{"compound": "C2 Hf1 Ta1", "space_group": "R-3m, no. 166", "method": "PET-OMAD-S (machine-learned potential)", "ΔH_f [eV/atom]": -0.9}
{"compound": "Al1 As1 B1 N1", "space_group": "P-6m2, no. 187", "method": "DFT (LDA)", "ΔH_f [eV/atom]": -0.3}